Calculated properties

Formula	Case	Theory	As effective coordination number	Average length of bonds to As [angstrom]
Al₀.₇₅Sc₀.₂₅N in the layered hexagonal phase constrained to stay flat, with As replacing 8.33% of the anions	zero pressure, one Al₃₆Sc₁₂N₄₄As₄ SQS	r2SCAN+rVV10	4.6	2.394